First-principles data

cubic BaLa2O4 [Fd-3m] was studied in r2SCAN+D3(BJ)-ATM, where its directional harmonic mean hole mass ⟨1/mh*⟩⁻¹ equals 1.334 m_e. rhombohedral Mg2PH [R-3m] was studied in GGA-PBEsol (remark: doubtful), where its directional harmonic mean hole mass ⟨1/mh*⟩⁻¹ equals 0.463 m_e. Within r2SCAN+SOC, Ag2InGaSe4 [I-42m] (remark: doubtful: the gap is so narrow that the bands may be inverted) is found to have a directional harmonic mean hole mass ⟨1/mh*⟩⁻¹ of 0.106 m_e. Within r²SCAN, cubic Cs3LiBr4 [Pm-3m] (remark: doubtful) is found to have a directional harmonic mean hole mass ⟨1/mh*⟩⁻¹ of 1.448 m_e. trigonal RbScTe2 [P-3m1] was studied in TASK, where its directional harmonic mean hole mass ⟨1/mh*⟩⁻¹ equals 0.369 m_e. tetragonal MgAg2SnS4 [I-42m] was studied in vdW-DF3-opt1, where its directional harmonic mean hole mass ⟨1/mh*⟩⁻¹ equals 0.255 m_e. tetragonal Sr3CaBr8 [I4/mmm] was studied in r2SCAN+D3(BJ)-ATM (remark: doubtful), where its directional harmonic mean hole mass ⟨1/mh*⟩⁻¹ equals 0.816 m_e. Within GAM, K2AgOBr [P4/mmm] (remark: doubtful) is found to have a directional harmonic mean hole mass ⟨1/mh*⟩⁻¹ of 1.766 m_e. cubic K2YO6Br [Fm-3m] was studied in r²SCAN (remark: doubtful), where its directional harmonic mean hole mass ⟨1/mh*⟩⁻¹ equals 1.892 m_e. rhombohedral GaAlSe3 [R32] was studied in r²SCAN, where its directional harmonic mean hole mass ⟨1/mh*⟩⁻¹ equals 0.479 m_e, its G_VRH equals 33.21 GPa, its E_Hill equals 87.43 GPa, its C11 equals 134.8 GPa and its C12 equals 64.47 GPa. orthorhombic Ca2FeO3 [Immm] was studied in r2SCAN+rVV10 (remark: not the ground state; doubtful), where its directional harmonic mean hole mass ⟨1/mh*⟩⁻¹ equals 5.508 m_e. cubic NaLaAuP [F-43m] was studied in WC, where its directional harmonic mean hole mass ⟨1/mh*⟩⁻¹ equals 0.588 m_e. Within PBEsol+SOC, tetragonal AgAlSiSe4 [I-4] is found to have a directional harmonic mean hole mass ⟨1/mh*⟩⁻¹ of 0.847 m_e. AuSbTe [C2/c] was studied in r²SCAN, where its directional harmonic mean hole mass ⟨1/mh*⟩⁻¹ equals 0.207 m_e. monoclinic Zn4AsPN6 [Cm] was studied in vdW-DF-cx, where its directional harmonic mean hole mass ⟨1/mh*⟩⁻¹ equals 0.854 m_e. Within r²SCAN, monoclinic CsRb2AuC4N4 [Cc] (remark: doubtful) is found to have a directional harmonic mean hole mass ⟨1/mh*⟩⁻¹ of 7.955 m_e. monoclinic La2TeSeS [P2/m] was studied in rVV10 (remark: doubtful), where its directional harmonic mean hole mass ⟨1/mh*⟩⁻¹ equals 0.873 m_e. Within r²SCAN, tetragonal Sr3In2O5Se [P4/mmm] (remark: doubtful) is found to have a directional harmonic mean hole mass ⟨1/mh*⟩⁻¹ of 1.113 m_e. Within r2SCAN+SOC, monoclinic Lu3ScC2F4 [Cm] (remark: doubtful) is found to have a directional harmonic mean hole mass ⟨1/mh*⟩⁻¹ of 0.916 m_e. trigonal SrNiSeO6 [P312] was studied in HLE16, where its directional harmonic mean hole mass ⟨1/mh*⟩⁻¹ equals 3.716 m_e. Within TASK, monoclinic Sn2PbSi5 [Cm] is found to have a directional harmonic mean hole mass ⟨1/mh*⟩⁻¹ of 0.110 m_e. tetragonal YSi2TaSe8 [I-4m2] was studied in GGA-PBEsol (remark: doubtful: the gap is so narrow that the bands may be inverted), where its directional harmonic mean hole mass ⟨1/mh*⟩⁻¹ equals 0.876 m_e. monoclinic CuInSSe [Cc] was studied in r²SCAN (remark: doubtful: the gap is so narrow that the bands may be inverted), where its directional harmonic mean hole mass ⟨1/mh*⟩⁻¹ equals 0.180 m_e. trigonal In4P3As [P3m1] was studied in r2SCAN+SOC, where its directional harmonic mean hole mass ⟨1/mh*⟩⁻¹ equals 0.153 m_e. tetragonal SrGeP2 [I-42d] was studied in vdW-DF-C09, where its directional harmonic mean hole mass ⟨1/mh*⟩⁻¹ equals 0.315 m_e. Within GGA-PBEsol, RbInSnBr6 [P312] (remark: doubtful: two programs disagree under PBEsol) is found to have a directional harmonic mean hole mass ⟨1/mh*⟩⁻¹ of 5.302 m_e. monoclinic Mg2SnGeO6 [C2/m] was studied in r2SCAN-L (remark: doubtful), where its directional harmonic mean hole mass ⟨1/mh*⟩⁻¹ equals 1.964 m_e. Within TASK, monoclinic LiAuP2 [C2/m] is found to have a directional harmonic mean hole mass ⟨1/mh*⟩⁻¹ of 0.283 m_e. orthorhombic In3Al2P4N [Imm2] was studied in HLE16, where its directional harmonic mean hole mass ⟨1/mh*⟩⁻¹ equals 0.337 m_e. cubic Ca4TeO3 [Pm-3m] was studied in MS1, where its directional harmonic mean hole mass ⟨1/mh*⟩⁻¹ equals 0.591 m_e. monoclinic Al2Ga2TeSe2S [Pm] was studied in HSE06+D3(BJ), where its directional harmonic mean hole mass ⟨1/mh*⟩⁻¹ equals 0.372 m_e, its G_VRH equals 20.93 GPa, its E_Hill equals 52.36 GPa, its highest zone-center phonon frequency of the computed cell equals 419.0 cm-1, its alloy formation enthalpy from the Pm parent compounds Ga4TeSe2S and Al4TeSe2S equals -24.67 meV per atom and its polycrystalline Poisson's ratio ν (Hill average) equals 0.251. monoclinic Rb2LaYTe4 [P2/m] was studied in r2SCAN+D3(BJ)-ATM, where its directional harmonic mean hole mass ⟨1/mh*⟩⁻¹ equals 0.442 m_e.